DFT results

Crystal  Space group  Functional  C44 [GPa]  Poisson's ratio (Voigt–Reuss–Hill average)  Aggregate compressional wave velocity VP [km s⁻¹]  Polycrystalline shear wave velocity [km s⁻¹]  Debye temperature (elastic) [K]
TiV2Sb  P42/mmc, #131  SevenNet-0 (machine-learned potential)  39.59  0.350  5.534  2.656  355.8